Calculated properties

Compound, Symmetry, Case, Theory, Remark, Result
gas-phase reaction PH2I → PH + HI, -, -, PBE0-D3(BJ), not checked against measurements, reaction enthalpy at 298 K 242.0 kJ/mol; reaction entropy at 298 K and 1 bar 127 J/(mol K)
gaseous RhCp(C2H4), -, name: (cyclopentadienyl)(ethylene)rhodium, ωB97M-V//ωB97X-D3(BJ), -, change in the cation's energy on relaxing from the neutral's geometry -0.39 eV; change in the anion's energy on relaxing from the neutral's geometry -0.38 eV
"AlMe3 adsorbed on GaN(0001), with three Cl for every four top Ga atoms", -, 0.95 intact molecules per nm², RPBE-D3//r²SCAN+rVV10, "not checked against measurements; the slab has an unscreened polarization field; at best metastable, as a reacted form is lower in r2SCAN+rVV10; a bond of the surface opens", adsorption energy (against half a free Al2Me6 molecule) -0.31 eV
tungsten, "Im-3m, No. 229", "surface step with line direction [1-10] on the (110) plane, 11-fold coordinated W atom (neighbors within 3.28 Å) on the stepped (9 9 -2) surface with 14.2 Å wide terraces and unreconstructed single-layer steps", PBEsol, -, outward displacement from the bulk site (normal to the vicinal surface) 0.01 Å; mean change in its bond lengths from the bulk -0.4 %; centre of its occupied d states (relative to the Fermi level) -2.56 eV
gaseous RhO(OH), -, name: hydroxooxorhodium, r²SCAN-D4//ωB97X-D3(BJ), not checked against measurements, vertical ionization energy 9.32 eV; adiabatic ionization energy 9.26 eV; vertical electron affinity 1.89 eV; adiabatic electron affinity 2.07 eV
unimolecular gas-phase decomposition of RhF(CO)2 to RhF(CO) + CO, -, -, r²SCAN-D4//ωB97X-D3(BJ), not checked against measurements; a ground state's spin is unsure, bond dissociation energy at 0 K 2.19 eV
aqueous-phase B–O hydrolysis of the borosilicate glass model B(OH)2–OSi(OH)3 with H3O⁺ as the acid, -, "no further explicit waters, etchant at 1 mol/L, associative path", ωB97M-V/C-PCM//B3LYP-D4, "this method missed its lab check; in ωB97M-V/SMD it lies below a neighboring minimum, so is no barrier from that side; with so few waters the separated reactants lie too high, so the etchant seems too reactive", "Gibbs energy of the second transition state relative to the separated reactants (B-O breaks, 25 °C) 34.4 kJ/mol"
intermediate in the aqueous oxidation of the Si-H bond of Si(OSiH3)3-H (a cluster model of silicon's native oxide) by H2O2 with F⁻, -, "3 further explicit waters, etchant at 1 mol/L, its parts already together, multistep oxidation; at this point: adduct", ωB97M-V/SMD//B3LYP-D4, -, Si-H Wiberg bond order (bond to the leaving group) 0.80; intrinsic atomic orbital charge on the central Si 1.62 e; intrinsic atomic orbital charge on the leaving H -0.23 e
reaction MoO2Br2(g) + 3 SiH4(g) → Mo(s) + SiBr2(g) + 2 SiO(g) + 6 H2(g), -, -, optB88-vdW//rev-vdW-DF2, "this method missed its lab check, putting depositions too far uphill", electronic reaction energy 3.16 eV; reaction free energy with each gas at 1 bar (200 °C) -0.11 eV; reaction free energy with each gas at 1 bar (300 °C) -0.73 eV; reaction free energy with each gas at 1 bar (400 °C) -1.36 eV
pristine (100) surface of TiN, -, "reaction [CO2]H* + RuO4 → [CO2]ORuO2(OH)* at a full inhibitor layer of HCOOH (bound by HCOOH → CHO2* + ½ H2; 5.6 per nm²), 1.78 nm² supercell", optB88-vdW//r²SCAN+rVV10, "not checked against measurements; its electronic state is in doubt; the adsorbed precursor is ionized, so this holds only at about one per cell", activation barrier (from the adsorbed state) 0.67 eV
"bare, unpassivated (110) NiAl", -, "F atom (bonded to C; one of 2 alike) of intact adsorbed CF2, at a coverage of 1.08/nm²", r²SCAN ΔSCF on r²SCAN+rVV10 geometries, "not checked against measurements; at best metastable, as a reacted form is lower", "core-level F 1s binding-energy shift (relative to F bonded to C in gaseous CF2, after adding the adsorbate-free surface's work function) -3.86 eV; initial-state part of the F 1s shift (relative to F bonded to C in gaseous CF2, after adding the adsorbate-free surface's work function) -0.15 eV; final-state (screening) part of the F 1s shift (relative to F bonded to C in gaseous CF2, after adding the adsorbate-free surface's work function) -3.71 eV"
rhodium, "Fm-3m, No. 225", "freestanding (111) thin film (t = 1.76 nm), 8-atomic-layer slab, ordered F adsorption on the top side at a coverage of 8 × 10¹⁴ atoms/cm², conduction along [10-1] at 300 K", PBEsol on rescaled r²SCAN geometries, not checked against measurements, ballistic conductance per width 36.3 G₀/nm; ballistic conductance per cross-sectional area 1.61 ×10¹⁵ S/m²; ratio to the bulk's ballistic conductance per area 0.693; ratio to the bulk's conductivity (at the same constant relaxation time) 0.481
amorphous In-Zn oxide (In:Zn = 1:2), -, "Zn atom (bonded to 4 O at 1.91 to 2.16 Å), defect-free, quenched sample 1", HSE06 on r²SCAN geometries, such values missed their lab check; a learned potential made the glass, quadrupole coupling C_Q of ⁶⁷Zn -17.5 MHz
splitting of adsorbed SiH2Br2 into adsorbed SiH2Br and one bromine adatom on the silicon-terminated (10-11) plane of hexagonal MoSi2, -, -, rev-vdW-DF2, not checked against measurements; the surface itself rearranges, reaction energy (each species adsorbed separately) -0.98 eV
amorphous InGaZnO_x (In/Ga/Zn molar ratio 10/1/1), -, "In atom (bonded to 4 O and 1 H; to 5 O without the defect; 2.23 Å from the defect) at an O vacancy holding two H (charge +2; as one H on metal and a hydroxyl; the missing O was bonded to 2 In, 1 Ga and 1 Zn; nearest metals In at 2.1 Å, Zn at 2.2 Å, In at 2.2 Å, Ga at 2.4 Å and Ga at 3.7 Å)", LAK on r²SCAN geometries, "such values missed their lab check, which had only other elements; a learned potential made the glass", quadrupole coupling C_Q of ¹¹⁵In 265 MHz
"Ge(100)-(2×1):H,OH (one of each per dimer, OH at the same end of every dimer in a row)", -, "band of the bend of GeH bonded to three Ge (2 modes per cell) at the reacting site after the step O-H* + MoO2Cl2 → O-MoO2Cl* + HCl, cell area 1.3 nm²", rev-vdW-DF2, not checked against measurements; the product may have lower forms, "infrared intensity (per cell, field normal to the surface) 0.2 km/mol"
SiFI2* → SiFI* + I* on the Si-terminated tetragonal WSi2(112) surface, -, -, optB88-vdW//rev-vdW-DF2, the same calculation in rev-vdW-DF2 missed its lab check; the surface itself rearranges, activation barrier from the adsorbed reactant 0.01 eV
Bi substituting for Cu at the Σ5 (210)[001] symmetric tilt grain boundary in fcc Cu, -, "one Bi atom per 0.14 nm² of boundary, pulled along its normal at 0 K with the lateral lattice held, 30-site bicrystal 3.6 Å across at its narrowest with boundaries 12 Å apart, strain counted from the clean bicrystal's length, tension positive", PBEsol, not fully relaxed, normal stress (at 21.75% strain) 8.6 GPa; normal stress (at 22.5% strain) 8.5 GPa; normal stress (at 24% strain) 7.3 GPa
non-crystalline Ga2O3, -, "O atom (bonded to 3 Ga at 1.84 to 2.03 Å) (the higher in coupling of 2 such), quenched sample no. 1, free of defects", r2SCAN, such values missed their lab check; a learned potential made the glass, quadrupole coupling C_Q of ¹⁷O 6.55 MHz; field-gradient asymmetry η 0.30
"aqueous Si(SiH3)3–Cl + F⁻ reaction (Si–Cl scission, cluster model of Si after halogen etching)", -, "3 additional explicit H₂O, etchant at 1 mol L⁻¹, associative reaction path", ωB97M-V/SMD//B3LYP-D4, "this method missed its lab check; rough, as its top isn't a saddle", "Gibbs energy barrier at 25 °C (largest rise from the reactants or any minimum reached first) 46.3 kJ/mol; log10 of the Eyring rate per bond in s⁻¹ (25 °C, 1 mol/L of etchant) 4.7"
low-density amorphous InGaZnO4 (5.24 g/cm³), -, "O atom (bonded to 2 Ga and 1 Zn; 3.00 Å from the defect) at interstitial H (charge -1; as H on metal; nearest metals Ga at 1.6 Å, Ga at 2.5 Å, In at 2.7 Å, Ga at 3.2 Å and Ga at 3.8 Å)", r2SCAN, "not checked against measurements; a learned potential made the glass; usually not the lowest form at this charge; without the cell's charged background, about 0.2 eV higher per unit of positive charge; with the core hole its sign may differ", initial-state O 1s binding-energy shift (relative to its element's mean in the defect-free film) -0.05 eV; initial-state O 1s binding-energy shift (relative to the same atom without the defect) 0.02 eV
glassy Hf2Si2O5N2, -, "reaction Si-O + H2O → Si-OH + H-O of one molecule with one Si-O bond, at one 1.62 Å bond picked for a low transition state and for a low product, with the attacked Si bonded to 3 O and 1 N, and the leaving O to 2 Si at an angle of 132° to the bond, in the product", r²SCAN+rVV10, a learned potential made the glass; other bonds change too, Bader charge of the attacked Si 3.20 e; Bader charge of the leaving O -1.50 e; Bader charge of the molecule's O -1.50 e; Bader charge of the transferred H 0.69 e
TiAlN2, "I4_1/amd, No. 141", "Au diffusion by exchange with a vacancy, ordered compound, not a random alloy, X_N–V_N pair (X = migrating atom)", r2SCAN, -, Bader charge of Au (at the transition state) -1.21 e; magnetic moment of Au (at the transition state) 0.0 μB; relaxation volume (at the transition state) 22.1 Å³; shortest Au-Al distance (at the transition state) 2.31 Å; shortest Au-Ti distance (at the transition state) 2.40 Å; shortest Au-N distance (at the transition state) 2.68 Å
MoCl2Br2 + Br⁻ channel of DEA to gaseous MoCl2Br3, -, -, B2GP-PLYP-D3(BJ)//ωB97X-D3(BJ), not checked against measurements, thermochemical threshold energy at 0 K -1.72 eV
diamond cubic silicon, "Fd-3m, No. 227", "Zn–Ga complex (Zn_{Si}–Ga_{Si}), charge -1, atom: Si with 1 Zn at 2.32 Å and 3 Si at 2.33 to 2.36 Å, 2.3 Å from the defect", HSE06 ΔSCF on r²SCAN geometries, such values missed their lab check; one k-point can split like atoms by about 0.3 eV; the frozen core may make Si's shifts 10 to 20% too large, core-level Si 2p binding-energy shift (relative to the perfect crystal) -0.91 eV
the reaction CH3N(CH)CH2* → CH3N(CH)CH* + H* on Al/Ir-terminated IrAl(110), -, -, harmonic transition-state theory on RPBE//rev-vdW-DF2, -, "log10 of the forward rate constant in s⁻¹ (200 °C) 2.9; log10 of the forward rate constant in s⁻¹ (300 °C) 4.6; log10 of the forward rate constant in s⁻¹ (400 °C) 5.8; log10 of the backward rate constant in s⁻¹ (300 °C, per site at unit coverages) 1.2"
the reaction Mo(NH)(OH)* + H* → Mo(NH)* + H2O* on Mo/N-terminated β-Mo2N(001), -, -, r²SCAN+rVV10//rev-vdW-DF2, this method puts whole depositions too far uphill; the program warned about an electronic state, reaction energy (each species adsorbed separately) 2.13 eV
gas-phase dissociation SiBr(NMe2)3 → SiBr(NMe2)2 + NMe2, -, -, ωB97M-V//ωB97X-D3(BJ), not checked against measurements, bond dissociation energy at 0 K 4.24 eV
Ni(CH2CHCH)* → Ni* + CH2CHCH* step on silicon-terminated NiSi2(111), -, -, rev-vdW-DF2, this method puts whole depositions too far uphill, reaction energy (each species adsorbed separately) -0.36 eV
amorphous In-Zn-O with In:Zn = 1:1, -, "Zn atom (bonded to 5 O; to 4 O without the defect; 3.75 Å from the defect) at interstitial H (charge -1; as H on metal; nearest metals In at 1.8 Å, Zn at 1.9 Å, In at 2.5 Å, In at 2.8 Å and Zn at 2.8 Å)", r2SCAN, such values missed their lab check; a learned potential made the glass; usually not the lowest form at this charge, quadrupole coupling C_Q of ⁶⁷Zn -13.8 MHz; field-gradient asymmetry η 0.46
2H-aluminum nitride, -, "O–O complex (O_{N}–O_{N}), charge-state-specific ground-state geometry", HSE06, not checked against measurements, lowest principal value of the elastic dipole (positive if it expands the crystal) (charge 0) -1.2 eV; middle principal value of the elastic dipole (positive if it expands the crystal) (charge 0) 4.0 eV; highest principal value of the elastic dipole (positive if it expands the crystal) (charge 0) 17.9 eV
cyclo[CCH2CH2CHCHCH2CH2CH] adsorbed on Ir(111) precovered with 5.0 O per nm², -, surface cell area 1.61 nm², r²SCAN+rVV10//rev-vdW-DF2, the same calculation in rev-vdW-DF2 missed its lab check on clean surfaces; the clean surface's cell may differ in width, change in adsorption energy from the clean surface (positive if weaker) 0.15 eV